DFT results

- WTeSe (C2/m, no. 12): r2SCAN+rVV10 mean on-site interatomic force constant (IFC) for W 315 N/m, mean on-site interatomic force constant (IFC) for Te 132 N/m, mean on-site interatomic force constant (IFC) for Se 187 N/m
- K3(CO3)F (R-3c, no. 167): r²SCAN mean on-site interatomic force constant (IFC) for K 49 N/m, mean on-site interatomic force constant (IFC) for C 845 N/m, mean on-site interatomic force constant (IFC) for O 348 N/m, mean on-site interatomic force constant (IFC) for F 61 N/m
- Ag2GeTe2Se (Cmc21): r2SCAN+rVV10 mean on-site interatomic force constant (IFC) for Ag 51 N/m, mean on-site interatomic force constant (IFC) for Ge 155 N/m, mean on-site interatomic force constant (IFC) for Te 112 N/m, mean on-site interatomic force constant (IFC) for Se 103 N/m
- AlCrV2O6 (R3): r2SCAN+U mean on-site interatomic force constant (IFC) for Al 278 N/m, mean on-site interatomic force constant (IFC) for Cr 343 N/m, mean on-site interatomic force constant (IFC) for V 312 N/m, mean on-site interatomic force constant (IFC) for O 232 N/m
- kesterite-type Cu2ZnSnSe4: r²SCAN mean on-site interatomic force constant (IFC) for Cu 61 N/m, mean on-site interatomic force constant (IFC) for Zn 92 N/m, mean on-site interatomic force constant (IFC) for Sn 171 N/m, mean on-site interatomic force constant (IFC) for Se 130 N/m
- Tl2Pt2O7 pyrochlore: r²SCAN mean on-site interatomic force constant (IFC) for Tl 179 N/m, mean on-site interatomic force constant (IFC) for Pt 680 N/m, mean on-site interatomic force constant (IFC) for O 240 N/m
- Sr2CaSe3 (Immm): r2SCAN+rVV10 mean on-site interatomic force constant (IFC) for Sr 84 N/m, mean on-site interatomic force constant (IFC) for Ca 66 N/m, mean on-site interatomic force constant (IFC) for Se 79 N/m
- Ho2O2(SO4) (C2/c): r²SCAN mean on-site interatomic force constant (IFC) for Ho 226 N/m, mean on-site interatomic force constant (IFC) for S 1266 N/m, mean on-site interatomic force constant (IFC) for O 316 N/m
- LaAgSe2 (P21/c, no. 14): r2SCAN+rVV10 mean on-site interatomic force constant (IFC) for Ag 64 N/m, mean on-site interatomic force constant (IFC) for La 94 N/m, mean on-site interatomic force constant (IFC) for Se 93 N/m
- Mn(NO3)2 (Pa-3, no. 205): r2SCAN+U mean on-site interatomic force constant (IFC) for Mn 111 N/m, mean on-site interatomic force constant (IFC) for N 956 N/m, mean on-site interatomic force constant (IFC) for O 392 N/m
- KNaSmTaO5 (P4/nmm, no. 129): r²SCAN mean on-site interatomic force constant (IFC) for K 32 N/m, mean on-site interatomic force constant (IFC) for Na 81 N/m, mean on-site interatomic force constant (IFC) for Sm 190 N/m, mean on-site interatomic force constant (IFC) for Ta 699 N/m, mean on-site interatomic force constant (IFC) for O 207 N/m
- Pd5AgP (P4/mmm, no. 123): r²SCAN mean on-site interatomic force constant (IFC) for Pd 129 N/m, mean on-site interatomic force constant (IFC) for Ag 123 N/m, mean on-site interatomic force constant (IFC) for P 139 N/m
- RbZrS2F (P21/m, no. 11): r2SCAN+rVV10 mean on-site interatomic force constant (IFC) for Rb 41 N/m, mean on-site interatomic force constant (IFC) for Zr 230 N/m, mean on-site interatomic force constant (IFC) for S 118 N/m, mean on-site interatomic force constant (IFC) for F 105 N/m
- Nb3Te4 (P63/m): r2SCAN+rVV10 mean on-site interatomic force constant (IFC) for Nb 177 N/m, mean on-site interatomic force constant (IFC) for Te 144 N/m
- MgAuF5 (P-1, no. 2): r²SCAN mean on-site interatomic force constant (IFC) for Mg 183 N/m, mean on-site interatomic force constant (IFC) for Au 579 N/m, mean on-site interatomic force constant (IFC) for F 153 N/m
- LiCoAs (P4/nmm): r²SCAN mean on-site interatomic force constant (IFC) for Li 37 N/m, mean on-site interatomic force constant (IFC) for Co 169 N/m, mean on-site interatomic force constant (IFC) for As 159 N/m
- claudetite I (As2O3): r2SCAN+rVV10 mean on-site interatomic force constant (IFC) for As 377 N/m, mean on-site interatomic force constant (IFC) for O 233 N/m
- MgWO4 (Pbcn): r²SCAN mean on-site interatomic force constant (IFC) for Mg 142 N/m, mean on-site interatomic force constant (IFC) for W 809 N/m, mean on-site interatomic force constant (IFC) for O 269 N/m
- Sr2CuFeO3S (P4/nmm): r²SCAN mean on-site interatomic force constant (IFC) for Sr 112 N/m, mean on-site interatomic force constant (IFC) for Cu 39 N/m, mean on-site interatomic force constant (IFC) for Fe 271 N/m, mean on-site interatomic force constant (IFC) for O 150 N/m, mean on-site interatomic force constant (IFC) for S 102 N/m
- Cu8O7 (I-4m2, no. 119): r²SCAN mean on-site interatomic force constant (IFC) for Cu 200 N/m, mean on-site interatomic force constant (IFC) for O 206 N/m
- AuIn5Se8 (F-43m, no. 216): r2SCAN+rVV10 mean on-site interatomic force constant (IFC) for Au 45 N/m, mean on-site interatomic force constant (IFC) for In 104 N/m, mean on-site interatomic force constant (IFC) for Se 109 N/m
- CaSnF6 (R-3, no. 148): r²SCAN mean on-site interatomic force constant (IFC) for Ca 153 N/m, mean on-site interatomic force constant (IFC) for Sn 589 N/m, mean on-site interatomic force constant (IFC) for F 131 N/m
- W2Ga5 (P4/mbm, no. 127): r²SCAN mean on-site interatomic force constant (IFC) for W 224 N/m, mean on-site interatomic force constant (IFC) for Ga 115 N/m
- SmCuO2 (R-3m, no. 166): r²SCAN mean on-site interatomic force constant (IFC) for Sm 199 N/m, mean on-site interatomic force constant (IFC) for Cu 186 N/m, mean on-site interatomic force constant (IFC) for O 193 N/m